DFT results

harmonic transition-state theory on RPBE//rev-vdW-DF2 run on dissociation of Mo(NH3)(CO)4* into Mo(CO)4* and NH3* on Mo/N-terminated β-Mo2N(001) (remark: a bond is so stretched that an adsorbate may be little more than its pieces; a ligand is bound by another atom than usual; the program warned about an electronic state; only an estimate, as no saddle converged) finished: log10 of the backward rate constant in s⁻¹ (300 °C, per site at unit coverages) = 11.9
harmonic transition-state theory on rev-vdW-DF2 run on SiH2I(a) → SiH2(a) + I(a) on the Mo(111) facet (remark: this method missed its lab check on barriers; no saddle, as the path falls straight to the products; a reactant or product has no intact minimum) finished: log10 of the backward rate constant in s⁻¹ (300 °C, per site at unit coverages) = -4.0